First-principles data

Crystal; System; Theory; Remark; Thermodynamic threshold energy at 0 K [eV]
gas-phase ion-pair formation e⁻ + EtCHO → C2H5⁺ + HCO⁻ + e⁻; parent molecule: propanal; B2GP-PLYP-D3(BJ)//ωB97X-D3(BJ); not checked against measurements; 11.32
ion-pair production in the gas phase (e + AlH3(C2H4) → AlH2(C2H4)⁺ + H⁻ + e); -; CCSD(T)//ωB97X-D3(BJ); not checked against measurements; 8.96
gas-phase electron–BaCl2 collision process yielding the BaCl⁺ fragment ion, a neutral Cl atom and 2 free electrons; -; ωB97M-V//ωB97X-D3(BJ); not checked against measurements; 9.96
EI fragmentation Ru(C2H4)(CO) + e⁻ → [C2H4]⁺ + Ru(CO) + 2e⁻ (gas phase); -; PBE0-D3(BJ)//ωB97X-D3(BJ); "not checked against measurements; a ground state's spin is unsure"; 11.70
gas-phase dissociative ionization e⁻ + Hnacnac → nacnac⁺ (rearranged) + H + 2 e⁻; parent molecule: N,N'-dimethyl-2,4-pentanediimine (enamine), nacnac: the neutral radical of the N,N'-dimethyl-2,4-pentanediiminato ligand; r2SCAN-D4//ωB97X-D3(BJ); -; 8.29
the gas-phase dissociative electron attachment e⁻ + MoCl3(OtBu) → MoCl3 + OtBu⁻; -; r2SCAN-D4//ωB97X-D3(BJ); not checked against measurements; 1.85
gas-phase ion-pair formation e⁻ + tBu-amd → (CH3)3CNCNC(CH3)3⁺ + CH3⁻ + e⁻; parent molecule: the neutral radical of the N,N'-di-tert-butylacetamidinato ligand; B2GP-PLYP-D3(BJ)//ωB97X-D3(BJ); not checked against measurements; 8.66
gas-phase ion-pair formation e⁻ + SeCl(NEtMe) → Se(NEtMe)⁺ + Cl⁻ + e⁻; -; r2SCAN-D4//ωB97X-D3(BJ); not checked against measurements; 6.62
gas-phase dissociative ionization e⁻ + HfPhCl3 → HfPhCl2⁺ (rearranged) + Cl + 2 e⁻; -; r2SCAN-D4//ωB97X-D3(BJ); not checked against measurements; 11.99
gas-phase electron–FeBr2(CO) collision process yielding the FeBr(CO)⁺ fragment ion, a neutral Br atom and 2 free electrons; -; ωB97M-V//ωB97X-D3(BJ); not checked against measurements; 11.03
the gas-phase dissociative ionization e⁻ + PtBr3 → PtBr2⁺ + Br + 2 e⁻; -; PBE0-D3(BJ)//ωB97X-D3(BJ); "not checked against measurements; a ground state's spin is unsure"; 11.65
polar dissociation of an isolated W(PF3)3 molecule to W(PF3)2⁺ and PF3⁻ by electron impact; -; B2GP-PLYP-D3(BJ)//ωB97X-D3(BJ); "not checked against measurements; a ground state's spin is unsure"; 10.77
gas-phase dissociative electron attachment e⁻ + HfBr(NMe2)2 → HfBr(NMe2) + NMe2⁻; -; ωB97M-V//ωB97X-D3(BJ); "not checked against measurements; the spin-orbit correction may lower a closed shell slightly too much"; 3.36
ion-pair production in the gas phase (e + MoCl4I → MoCl4⁺ + I⁻ + e); -; PBE0-D3(BJ)//ωB97X-D3(BJ); not checked against measurements; 6.53
the gas-phase ion-pair formation e⁻ + Cu(N2) → Cu⁻ + N2⁺ + e⁻; -; ωB97M-V//ωB97X-D3(BJ); "not checked against measurements; unsure, as CCSD(T) disagrees"; 14.86
loss of Cl⁻ from TeOCl2 on gas-phase electron attachment to leave neutral TeOCl; -; r2SCAN-D4//ωB97X-D3(BJ); not checked against measurements; -0.91
ion-pair process e⁻ + AlF3(CO) → [AlF3]⁻ + [CO]⁺ + e⁻ (gas phase); -; r2SCAN-D4//ωB97X-D3(BJ); not checked against measurements; 13.43
gas-phase dissociative ionization e⁻ + PhCN → C7H4N (SMILES N#Cc1[c]cccc1) + H⁺ + 2 e⁻; parent molecule: benzonitrile; ωB97M-V//ωB97X-D3(BJ); -; 18.33
polar dissociation of an isolated Si(SiH3)F molecule to SiF⁺ and SiH3⁻ by electron impact; -; r2SCAN-D4//ωB97X-D3(BJ); not checked against measurements; 8.53
gas-phase dissociative ionization e⁻ + CoCp(C2H4)2 → CoCp(C2H4)⁺ + C2H4 + 2 e⁻; -; B2GP-PLYP-D3(BJ)//ωB97X-D3(BJ); "not checked against measurements; the double hybrid and the other functionals disagree"; 8.77
gas-phase dissociative ionization e⁻ + Zr(CF3)(OMe)3 → Zr(OMe)3 + CF3⁺ + 2 e⁻; -; r2SCAN-D4//ωB97X-D3(BJ); not checked against measurements; 12.15
gas-phase dissociative electron attachment e⁻ + Ru(PMe3) → Ru⁻ + PMe3; -; r2SCAN-D4//ωB97X-D3(BJ); "not checked against measurements; an atom's spin-orbit lowering may be too small"; 0.71
dissociative electron attachment to gas-phase SiH3Br yielding SiH2Br⁻ + H; -; ωB97M-V//ωB97X-D3(BJ); not checked against measurements; 1.80
gas-phase dissociative electron attachment e⁻ + Mg(NH2)(OiPr) → Mg(NH2)⁻ + OiPr; -; PBE0-D3(BJ)//ωB97X-D3(BJ); not checked against measurements; 2.89